Simulation summary

* interstitial O near the interface of SiO2 on 4H-SiC(1-100), 1.8 Å into the 4H-SiC from interface 2, bonded to 1 C + 1 Si at charge +2, bonded to 3 Si at charge -2: TASK (remark: one site in one model; one charge is only metastable; the same calculation in HSE06 missed its lab check) Fermi level above the 4H-SiC VBM at which charge states +2 and +1 have equal formation energy -0.70 eV